Compound & System & Theory & Remark & Result \\
\hline
OH-terminated amorphous SiO$_2$ (4.1 OH/nm²) & reaction (O)2HfCl2* + H2O → (O)2HfCl(OH)* + HCl (co-reactant's ligand exchange; following O-H* + HfCl4 → O-HfCl3* + HCl and then O-H* + O-HfCl3* → (O)2HfCl2* + HCl; the grafted Hf is bonded to two O and one OH of the surface), 1.45 nm² supercell & RPBE//r2SCAN+rVV10 & r2SCAN+rVV10 missed its lab check on barriers; no saddle was found; one patch of a glass that a learned potential made & activation barrier from the adsorbed state 1.17 eV \\
hydrogen-terminated silicon (111) with one Si-H bond per top-layer atom & etch step H2O2(g) → H2O (near the surface, with no covalent bond to it) + O (on a further Si and a further H), with the surface's Si-H parted (the first reaction of H2O2 near the Si-Si back bond of (*Si)Si(OH)3; once the site has reacted with 2 H2O), cell area 1.15 nm² & RPBE//r2SCAN+rVV10 & r2SCAN+rVV10 missed its lab check on barriers; another bond may react more easily & energy barrier from the adsorbed reactants to the transition state 0.68 eV; TS energy relative to isolated reactants 0.48 eV; ΔE‡_rev 4.65 eV \\
β-Si3N4(0001) with 6.0 NH2 and 6.0 NH per nm² & etch step (*N)2SiF2 + COF2(g) → (*N)SiF3 + *N(COF) (COF2 breaking the Si-N back bond; once the site has reacted with 1 HF; the site also has a dative bond to *NH2), 1.50 nm² cell & r2SCAN+rVV10 & this method missed its lab check on barriers & energy barrier from the adsorbed reactants to the transition state 1.14 eV; TS energy relative to isolated reactants 0.66 eV; ΔE‡_rev 0.85 eV \\
m-ZrO$_2$(-111) hydroxylated with 4.5 bridging OH nm⁻² & reaction O-H* + MoOF4 → O-MoF4(OH)*, surface cell area 1.33 nm² & r2SCAN+rVV10 & this method missed its lab check on barriers; includes a rearrangement of the surface; other bonds change too & E$_a$ from the adsorbed state 1.53 eV \\
a-Al$_2$O$_3$ with a surface OH coverage of 7.2 per nm² & reaction O-H* + PH3 → O-PH2* + H2, surface cell area 1.11 nm² & ωB97M-V//r2SCAN+rVV10 & r2SCAN+rVV10 missed its lab check on barriers; includes a surface proton's move; one patch of a glass that a learned potential made; other bonds change too; the slab has a lower form & E$_a$ from the adsorbed state 2.53 eV \\
clean Ge(001)-2×1, strained by −1.5% in its plane & reaction GeH4(g) → GeH3* + H* (dissociative adsorption) at the two atoms of one dimer (bare Ge and bare Ge), 2.48 nm² cell & RPBE//r2SCAN+rVV10 & r2SCAN+rVV10 missed its lab check on barriers & activation barrier from the adsorbed state 0.60 eV; E$_{TS}$ relative to separated reactants 0.79 eV; backward reaction barrier 1.72 eV; E$_a$,overall (largest energy increase from any state to a later one) 0.79 eV \\
bare TiN(100) & reaction SiMe2(tBu)(NMe2) → SiMe2(tBu)* + NMe2* (SiMe2(tBu)(NMe2) = (tert-butyl)(dimethylamino)dimethylsilane), 1.16 nm² cell & optB88-vdW//r2SCAN+rVV10 & r2SCAN+rVV10 missed its lab check on barriers & E$_a$ from the adsorbed state 1.61 eV; E$_{TS}$ relative to the separated reactants 0.55 eV \\